DFT results

| Formula | Symmetry | Theory | Volume [Å³/atom] |
|---|---|---|---|
| VCoSb | F-43m | r2SCAN | 16.4 |
| SrTl2Se2 | No. 166 | r2SCAN | 32.6 |
| Co4Cu3CsGe2O12 | No. 150 | r²SCAN+U | 12.2 |
| OsFeSc4CsTe2 | No. 123 | r2SCAN | 26.8 |
| AgAsSe | No. 62 | r²SCAN+rVV10 | 25.1 |
| Ni12Sb3As2 | No. 10 | r²SCAN+rVV10 | 12.9 |
| Al2Te3 | Cc | r²SCAN+rVV10 | 31.7 |
| Ga2SiSe | No. 33 | HSE06 | 23.4 |
| Ti2CoNiSb2 | P-4m2 | r2SCAN | 17.0 |
| WBa4O7 | No. 14 | HSE06 | 17.4 |
| FeCs2O4 | No. 62 | r²SCAN+U | 21.0 |
| TiZr2N4 | No. 227 | r2SCAN | 12.8 |